K4Ce3InSe8 in R-3m by r²SCAN+rVV10 -> minimum In–Se interatomic distance 2.87 angstrom, minimum Ce–Se interatomic distance 2.96 angstrom, minimum K–Se interatomic distance 3.28 angstrom
RuAuSb6 in C2/m by r²SCAN+rVV10 -> minimum Ru–Sb interatomic distance 2.61 angstrom, minimum Au–Sb interatomic distance 2.73 angstrom
triclinic C₁₇H₁₇I₂N₂P in P1̄ by r²SCAN+rVV10 -> minimum C–H interatomic distance 1.08 angstrom, minimum C–N interatomic distance 1.35 angstrom, dNN(C–C) 1.36 angstrom, minimum C–P interatomic distance 1.83 angstrom, minimum C–I interatomic distance 2.09 angstrom, minimum H–I interatomic distance 2.83 angstrom
monoclinic HgCr(SeO₄)₂ in C2/m by r²SCAN -> minimum Se–O interatomic distance 1.61 angstrom, minimum Cr–O interatomic distance 1.95 angstrom, minimum Hg–O interatomic distance 2.76 angstrom
monoclinic Y₄N₂Te₃ in P2₁/c by r²SCAN+rVV10 -> minimum Y–N interatomic distance 2.20 angstrom, minimum Y–Te interatomic distance 3.06 angstrom
U2(C2O4)F6·2H2O in C2/c by r²SCAN+U -> minimum H–O interatomic distance 0.98 angstrom, minimum C–O interatomic distance 1.24 angstrom, minimum H–F interatomic distance 1.72 angstrom, minimum U–F interatomic distance 2.27 angstrom
Sn6As2Te3Se in C2/m by r²SCAN+rVV10 -> minimum Sn–As interatomic distance 2.89 angstrom, minimum Sn–Se interatomic distance 2.96 angstrom, minimum Sn–Te interatomic distance 3.06 angstrom
triclinic C₁₁H₁₅BF₂ in P1̄ by r²SCAN+rVV10 -> minimum C–H interatomic distance 1.09 angstrom, minimum B–F interatomic distance 1.33 angstrom, dNN(C–C) 1.40 angstrom
LaCuPBr in R-3m by r²SCAN+rVV10 -> minimum Cu–P interatomic distance 2.37 angstrom, minimum La–P interatomic distance 2.87 angstrom, minimum La–Br interatomic distance 3.07 angstrom
tetragonal HfMn₄Al₈ in I4/mmm by r²SCAN -> minimum Mn–Al interatomic distance 2.53 angstrom, minimum Hf–Al interatomic distance 2.92 angstrom
monoclinic La₃Au₇Ge₄ in C2/m by r²SCAN -> minimum Au–Ge interatomic distance 2.58 angstrom, minimum La–Ge interatomic distance 3.17 angstrom, minimum La–Au interatomic distance 3.18 angstrom
orthorhombic MgPd₆Zn₅ in Cmmm by r²SCAN -> minimum Pd–Zn interatomic distance 2.62 angstrom, minimum Mg–Pd interatomic distance 2.68 angstrom